Simulation summary

At the DFT-r2SCAN level, an In atom (bonded to 4 O; 3.96 Å from the defect) at an O vacancy holding one H (charge -1; as H on metal; the missing O was bonded to 2 Ga and 1 Zn; nearest metals Zn at 1.5 Å, Ga at 1.7 Å, Ga at 2.1 Å, In at 3.3 Å and In at 3.8 Å) in low-density amorphous InGaZnO4 (5.24 g/cm³) (remark: such values missed their lab check, which had only other elements; a learned potential made the glass; metals trap two of the electrons, and in HSE06 such forms are almost never as stable as charge +1) shows a quadrupole coupling C_Q of ¹¹⁵In of 354 MHz and a field-gradient asymmetry η of 0.62.